YbPdAs in P-62m; r2SCAN; states at the Fermi level per eV per atom of its element (Yb 5d) 0.28; states at the Fermi level per eV per atom of its element (Yb 4f) 4.12; states at the Fermi level per eV per atom of its element (Pd 4d) 0.51; states at the Fermi level per eV per atom of its element (As 4s) 0.022; states at the Fermi level per eV per atom of its element (As 4p) 0.46
La3Ni2Sn4 in C2/m; r2SCAN; states at the Fermi level per eV per atom of its element (La 5d) 0.57; states at the Fermi level per eV per atom of its element (La 4f) 0.064; states at the Fermi level per eV per atom of its element (Ni 3d) 0.69; states at the Fermi level per eV per atom of its element (Sn 5s) 0.017; states at the Fermi level per eV per atom of its element (Sn 5p) 0.35
La2Ge2Te in R-3m; r²SCAN+rVV10; states at the Fermi level per eV per atom of its element (La 5d) 0.54; states at the Fermi level per eV per atom of its element (La 4f) 0.12; states at the Fermi level per eV per atom of its element (Ge 4s) 0.037; states at the Fermi level per eV per atom of its element (Ge 4p) 0.25; states at the Fermi level per eV per atom of its element (Te 5s) 0.007; states at the Fermi level per eV per atom of its element (Te 5p) 0.074
Y4Ni3Zn in Pmm2; r2SCAN; states at the Fermi level per eV per atom of its element (Y 4d) 0.82; states at the Fermi level per eV per atom of its element (Ni 3d) 0.29; states at the Fermi level per eV per atom of its element (Zn 3d) 0.012